Simulation summary

We ran r2SCAN on a Zn atom (bonded to 4 O; 2.36 Å from the defect) at interstitial H (charge -1; as a hydroxyl; nearest metals Zn at 2.4 Å, Ga at 2.4 Å, Zn at 2.7 Å, In at 3.1 Å and In at 3.3 Å) in amorphous InGaZnO4 (remark: not checked against measurements; a learned potential made the glass; metals trap two of the electrons, and in HSE06 such forms are almost never as stable as charge +1; includes a lasting rearrangement of the glass; without the cell's charged background, about 0.2 eV higher per unit of positive charge; with the core hole its sign may differ) and found that its initial-state Zn 1s binding-energy shift (relative to its element's mean in the defect-free film) is 0.02 eV and its initial-state Zn 1s binding-energy shift (relative to the same atom without the defect) is 0.01 eV.